First-principles data

[r²SCAN+rVV10 with HSE06 band edges] MgAl2O4(110)/BaO(100) heterojunction, coincidence cell 2: ΔEv (MgAl2O4 relative to BaO) = -2.52 eV, ΔEc (MgAl2O4 relative to BaO) = 1.52 eV
[r²SCAN+rVV10 with HSE06 band edges] Pnma Ca2SiO4(100) on P3221 SiO2(01-11): ΔEv (Ca2SiO4 relative to SiO2) = 1.51 eV, ΔEc (Ca2SiO4 relative to SiO2) = -0.425 eV